Ti₂Ni₂GeSi (space group P2₁/m), -1% biaxial strain parallel to (010)
functional: r2SCAN
remark: doubtful: the average over energy may be far from the value at the Fermi level itself, and can even change the other way
DOS near EF (about ±0.4 eV): 0.489 states/eV per atom

SrPbTi₂O₆ (space group Imm2), -1.5% axial strain in the [001] direction
functional: MACE-MPA-0 (machine-learned potential)
largest normal-mode wavenumber at the simulation cell's Brillouin-zone center: 796.5 1/cm
energy relative to the unstrained structure: 1.270 meV atom⁻¹
longitudinal stress in uniaxial tension (+) or compression (−): -2.264 GPa